Computed values

Q: What does r²SCAN+D3 give for Rb2Zn4As3H (space group P-3m1)?
A: The volumetric mass density is 4.80 g/cc and the decomposition energy ΔEd (compound minus competing phases) is 77 meV atom⁻¹.

Task: estimate the DFT (r2SCAN) result for Na3SbO3 (space group I-43m).
Answer: electron band mass 6.19 m_0